Computed values

(100) LaRuGe surface (P4/nmm), 12.9-Å-thick slab
functional: DFT-PBEsol
D(E) averaged from about 0.2 eV below to about 0.2 eV above E_F: 0.830 states/eV per atom

Ba3MgAg2 (P4/mmm), V_{Ag}^×, supercell size: 24 atoms
functional: DFT-r2SCAN
average outward movement of the atoms coordinating the defect site: 0.043 Å
maximum host-atom displacement: 0.052 Å

Cs2Pb2I3Br3 (Pmc21)
functional: mBEEF
remark: doubtful: it includes the strain energy of another functional's geometry
ΔH_f: -1.39 eV per atom

CdZnGeO4 (Cm), neutral Ge vacancy (6-fold site), 28-atom cell, from the pure elements
functional: DFT-PBEsol
E_f: 9.90 eV

(11-20) MgYAu4Zn2 surface (R-3m), 9.0-Å-thick slab
functional: DFT-HSE06
D(E) averaged from about 0.2 eV below to about 0.2 eV above E_F: 0.386 states/eV per atom

PdAu8 (I4/mmm), (110) surface, 6.1 Å film
functional: WC
remark: doubtful: it includes the strain energy of another functional's geometry
surface energy σ: 1.51 J/m²

(010) Cd4HgSeTe4 surface (Cm), 4.5-Å-thick slab
functional: HISS
ionization energy: 6.10 eV

WSi4C5 (R3m)
functional: r2SCAN+rVV10
remark: doubtful: it includes the strain energy of another functional's geometry
ΔH_f: -0.09 eV per atom

(100) K2NaCdF6 surface (I4/m), 6.0-Å-thick slab
functional: HISS
remark: doubtful: the average over energy may be far from the value at the Fermi level itself, and can even change the other way
D(E) averaged from about 0.2 eV below to about 0.2 eV above E_F: 0.910 states/eV per atom

Fr5AuBr4 (I4/mmm), (100) surface, 10.3 Å film
functional: DFT-PBEsol
computed E_g^dir: 2.695 eV

(0001) La3Co3Sb surface (P63/m), 4.2-Å-thick slab
functional: DFT-PBEsol
average nearest-neighbor distance ⟨d_NN⟩: 2.261 Å
distance between the top and bottom atomic planes of the slab: 2.346 Å
minimum distance between any two atoms: 2.084 Å

chalcopyrite CdGeAs2 (I-42d), In substituting for Cd, 1 in 10
functional: MACE-MPA-0 (machine-learned potential)
substitution energy E_sub: 0.07 eV

Zr2Pt9Sn (P4/mmm), Ni_{Pt} (site 2 of 4), 1 in every 18 substituted
functional: DFT-PBEsol
substitution energy E_sub: 0.68 eV

LaIr6Sn4 (P-6m2)
functional: HISS
D(E) averaged from about 0.4 eV below to about 0.4 eV above E_F: 0.293 states/eV per atom

TiTaC2 (I41/amd), O_{C}, 1 in every 16 substituted
functional: DFT (LDA)
remark: doubtful: it includes the strain energy of another functional's geometry
substitution energy E_sub: -3.96 eV

Li3AgCu2P2S8 (C2)
functional: DFT-PBEsol
average volume per atom: 18.6 Å³ per atom

MgLa3Bi5 (P63/mcm)
functional: r2SCAN+rVV10
D(E) averaged from about 0.4 eV below to about 0.4 eV above E_F: 0.549 states/eV per atom

Y3Co2Sn3 (C2/m), (010) surface, 10.8 Å film
functional: DFT-HSE06
remark: doubtful: it includes the strain energy of another functional's geometry
surface energy σ: 1.59 J/m²

(010) MoCS surface (Cmc21), 20.2-Å-thick slab
functional: DFT (LDA)
work function: 5.08 eV

Bi4SeTe5 (P2/m)
functional: PET-OMat-S+D3(BJ) (machine-learned potential)
ΔH_f: -0.26 eV per atom

Zn6S2Se3Te (Cm), P_{Se} (site 2 of 3), 1 in every 9 substituted
functional: DFT-PBEsol
substitution energy E_sub: 1.60 eV

Ag7Al3 (P-1)
functional: DFT-r2SCAN
remark: doubtful: it includes the strain energy of another functional's geometry
ΔH_f: -0.03 eV per atom

PbSe2 (I4/mcm), C_{Se}, doped with 6.25% carbon
functional: revPBE0
remark: doubtful: the moment doesn't fit the electron count, so bands are partly filled on this k-mesh
total spin magnetic moment of the cell: 0.750 μ_B
largest on-site spin moment: 0.179 μ_B

Mg9Si5 (P63/m), Al substituting for Mg (11-fold site), 1 in 18
functional: DFT-HSE06
substitution energy E_sub: 0.97 eV

Li2CdSiTeSe3 (Cm)
functional: DFT-PBEsol
ΔH_f: -0.71 eV per atom

CaSc4Pd5, thin (110)-oriented layer, film thickness ~9 Å, plane indexed on the ordered lattice, La replacing the outermost Ca atoms
functional: mBEEF
work function: 3.35 eV

Li6UO6 (R-3m), N_{O}, 1 in every 24 substituted
functional: DFT-r2SCAN
total spin magnetic moment of the cell: 1 μ_B
largest on-site spin moment: 0.474 μ_B

La3ZnO6 (Cmc21), Al_{Zn}, 1 in every 4 substituted
functional: DFT-r2SCAN
a-axis length: 9.434 Å
lattice parameter b: 11.80 Å
c: 5.670 Å
⟨d⟩ from the doped site to its 4 NNs: 1.786 Å
relative variation of the volume per atom: -0.437 %

La4FeRuRh2Ge8 (Cm)
functional: DFT-PBEsol
D(E) averaged from about 0.4 eV below to about 0.4 eV above E_F: 0.486 states/eV per atom
excess enthalpy over a mechanical mixture of Amm2 La2FeRhGe4 and Amm2 La2RuRhGe4: -1.772 meV atom⁻¹

AuSb2S2 (P21/m), free-standing 2D crystal, 1 monolayer
functional: rVV10
work function: 5.51 eV

GdAlO3 perovskite (Pnma)
functional: DFT-PBEsol
net spin moment: 1.40 μB/atom

(0001) MnFe2Ni2 surface (R-3m), 4.0-Å-thick slab
functional: PBEsol+SOC
computed electronic band gap: 0.00 eV